Calculations on Na₃Sc₂PuS₆ in C2/m, monoclinic with r²SCAN yield an E_hull of 13 meV per atom, an E_coh of 4.67 eV atom⁻¹, a density of 3.85 g/cm³ and an E_form (SOC) of -1.973 eV atom⁻¹.

Calculations on Ag₂SnSe₃ in Fdd2, orthorhombic with r²SCAN+rVV10 yield an E_hull of 18 meV per atom, an E_coh of 3.25 eV atom⁻¹, a density of 6.02 g/cm³ and an E_form (SOC) of -0.265 eV atom⁻¹. When Ag2SnSe3 (cubic) is measured, the density is 7.02 g/cm³ (synthesized at 6.5 GPa and 1000 C).